{"compound": "Ti-Pd-Cu compound Ti4PdCu", "space_group": "P4/mmm", "method": "DFT (PBEsol)", "formation energy [eV/atom]": -0.29}
{"compound": "Y4Li4Se3STe4", "space_group": "Pm", "method": "HSE06 hybrid DFT", "formation energy [eV/atom]": -1.68}
{"compound": "Ta-Ir-Bi compound Ta4Ir5Bi5", "space_group": "I-4", "method": "HSE06 hybrid DFT", "formation energy [eV/atom]": -0.36}
{"compound": "hafnium zirconium tin oxide HfZrSnO6", "space_group": "P3m1", "method": "MACE-MPA-0 (machine-learned potential)", "formation energy [eV/atom]": -2.90}
{"compound": "Mg-Ag-Pb compound Mg5Ag6Pb", "space_group": "Immm", "method": "r2SCAN meta-GGA", "formation energy [eV/atom]": -0.14}
{"compound": "Y-Zn-Al compound Y3Zn4Al2", "space_group": "C2/m", "method": "r²SCAN+SOC", "remark": "doubtful: it includes the strain energy of another functional's geometry", "formation energy [eV/atom]": -0.50}
{"compound": "rhenium germanide Re3Ge", "space_group": "Pm-3n", "method": "rev-vdW-DF2", "formation energy [eV/atom]": 0.51}
{"compound": "W-Cu compound WCu5", "space_group": "Amm2", "method": "DFT (PBEsol)", "formation energy [eV/atom]": 0.23}
{"compound": "zinc hafnium lead oxide Zn2HfPbO6", "space_group": "R3", "method": "SevenNet-0 (machine-learned potential)", "formation energy [eV/atom]": -1.86}
{"compound": "V-Co-Ga compound VCo5Ga6", "space_group": "Immm", "method": "r2SCAN meta-GGA", "formation energy [eV/atom]": -0.19}
{"compound": "barium copper fluoride Ba2CuF6", "space_group": "I4/mmm", "method": "TPSS", "remark": "doubtful: it includes the strain energy of another functional's geometry", "formation energy [eV/atom]": -3.10}
{"compound": "ordered ZrBr2.5Cl0.5", "space_group": "Amm2", "method": "SevenNet-l3i5 (machine-learned potential)", "remark": "doubtful: it includes the strain energy of another functional's geometry", "formation energy [eV/atom]": -1.52}